DFT results

With HSE06, we obtain for Be₇P₃ON₉ [#25] a computed band gap of 4.24 eV.

Calculations on Ba₅Ge₂Te₂ [#64] with r²SCAN yield a computed band gap of 0.58 eV.

With r²SCAN, we obtain for Si₂(CN₂)N₂ [#41] a computed band gap of 4.93 eV.

With HSE06, we obtain for Cu₃Hg₂Al₃Te₈ [#81] a computed band gap of 1.40 eV.